DFT results

1. Ga-Zn-O in the amorphous phase (Ga:Zn at. ratio 1:1), H atom (neighbours Zn at 1.64 Å (which has 3 O), Zn at 1.66 Å (3 O); nearest O at 2.47 and 2.57 Å) at an O vacancy with one H 4.0 Å away (charge -1; as H on metal; the missing O was bonded to 2 Ga and 2 Zn; the metals nearest to the vacant site are Ga at 1.3 Å, Zn at 1.8 Å, Zn at 2.1 Å, Zn at 3.2 Å and Zn at 3.4 Å): HSE06 on r2SCAN geometries (remark: such values missed their lab check, which had only other elements; a learned potential made the glass; metals trap two of the electrons) electric quadrupole coupling constant C_Q of the ²H nucleus 0.075 MHz, asymmetry ηQ of the quadrupole coupling tensor 0.37
2. amorphous Ga-Zn oxide (Ga:Zn = 2:1), H atom (of a hydroxyl; nearest O at 0.973 and 2.07 Å; its O has Ga at 1.88 Å (which has 4 O), Ga at 1.93 Å (5 O)) at interstitial H (charge +1; as a hydroxyl; nearest metals Ga at 2.5 Å, Ga at 2.6 Å, Ga at 2.7 Å, Zn at 2.9 Å and Ga at 2.9 Å): HSE06 on r2SCAN geometries (remark: such values missed their lab check, which had only other elements; a learned potential made the glass; includes a lasting rearrangement of the glass) electric quadrupole coupling constant C_Q of the ²H nucleus 0.270 MHz, asymmetry ηQ of the quadrupole coupling tensor 0.08
3. amorphous In-Ga-Zn oxide (In:Ga:Zn = 3:2:1), H atom (neighbours Ga at 1.65 Å (which has 3 O), Zn at 1.75 Å (3 O); nearest O at 2.54 and 2.62 Å) at an O vacancy holding two H (charge 0; as two H on metals; the missing O was bonded to 2 In, 1 Ga and 1 Zn; nearest metals Zn at 1.7 Å, Ga at 2.0 Å, In at 2.8 Å, In at 2.8 Å and In at 3.2 Å): HSE06 on r2SCAN geometries (remark: such values missed their lab check, which had only other elements; a learned potential made the glass; includes a lasting rearrangement of the glass) electric quadrupole coupling constant C_Q of the ²H nucleus 0.090 MHz, asymmetry ηQ of the quadrupole coupling tensor 0.07
4. a-InGaZnO4 obtained at a quenching rate of 3 K ps⁻¹, H atom (of a hydroxyl; nearest O at 0.968 and 2.22 Å; its O has Zn at 2.08 Å (which has 3 O), In at 2.15 Å (6 O), In at 2.43 Å (6 O)) at interstitial H (charge -1; as a hydroxyl; nearest metals Zn at 2.5 Å, In at 2.6 Å, In at 2.7 Å, In at 2.7 Å and In at 2.7 Å): HSE06 on r2SCAN geometries (remark: such values missed their lab check, which had only other elements; a learned potential made the glass; metals trap two of the electrons, and in HSE06 such forms are almost never as stable as charge +1; includes a lasting rearrangement of the glass) electric quadrupole coupling constant C_Q of the ²H nucleus 0.292 MHz, asymmetry ηQ of the quadrupole coupling tensor 0.03
5. amorphous In-Ga oxide (In:Ga = 2:1), H atom (neighbours In at 1.81 Å (which has 4 O), In at 2.04 Å (5 O); nearest O at 2.36 and 2.86 Å; H at 2.17 Å) at an O vacancy holding two H (charge 0; as two H on metals; the missing O was bonded to 2 In and 2 Ga; nearest metals In at 1.9 Å, Ga at 2.1 Å, In at 2.1 Å, Ga at 2.9 Å and Ga at 3.4 Å): LAK on r2SCAN geometries (remark: such values missed their lab check, which had only other elements; a learned potential made the glass; includes a lasting rearrangement of the glass) electric quadrupole coupling constant C_Q of the ²H nucleus 0.065 MHz, asymmetry ηQ of the quadrupole coupling tensor 0.12
6. amorphous multicomponent oxide with In, Ga and Zn cations in a mole ratio of 1:2:1, H atom (neighbours Ga at 1.60 Å (which has 3 O), Zn at 1.66 Å (3 O); nearest O at 2.47 and 2.75 Å; H at 2.23 Å) at an O vacancy holding two H (charge 0; as two H on metals; the missing O was bonded to 2 Ga and 1 Zn; nearest metals Zn at 1.7 Å, Ga at 1.9 Å, Ga at 2.1 Å, Ga at 3.1 Å and Zn at 3.3 Å): HSE06 on r2SCAN geometries (remark: such values missed their lab check, which had only other elements; a learned potential made the glass) electric quadrupole coupling constant C_Q of the ²H nucleus 0.102 MHz, asymmetry ηQ of the quadrupole coupling tensor 0.18
7. amorphous multicomponent oxide with In, Ga and Zn cations in a mole ratio of 2:3:1, H atom (of a hydroxyl; nearest O at 1.032 and 1.50 Å; its O has Ga at 1.87 Å (which has 4 O), In at 2.26 Å (5 O), In at 2.45 Å (5 O)) at interstitial H (charge -1; as a hydroxyl; nearest metals Ga at 2.3 Å, Ga at 2.4 Å, In at 2.7 Å, In at 2.8 Å and In at 3.0 Å): DFT-r2SCAN (remark: such values missed their lab check, which had only other elements; a learned potential made the glass; metals trap two of the electrons, and in HSE06 such forms are almost never as stable as charge +1; includes a lasting rearrangement of the glass) electric quadrupole coupling constant C_Q of the ²H nucleus 0.129 MHz, asymmetry ηQ of the quadrupole coupling tensor 0.07